Formula & Symmetry & Functional & Result \\
\hline
MnNiAs & P4/nmm & DFT-r2SCAN & maximum on-site magnetic moment 3.79 Bohr magnetons; saturation magnetization 0.00 T; spin polarization ratio at the Fermi energy (absolute value) 0.0 %; min(E$_{non}$-FM) − E$_{FM}$ -50.8 meV per magnetic atom \\
PdCrF$_6$ & P-1 & r²SCAN+U & maximum on-site magnetic moment 2.29 Bohr magnetons; saturation magnetization 0.00 T; min(E$_{non}$-FM) − E$_{FM}$ -31 meV per magnetic atom \\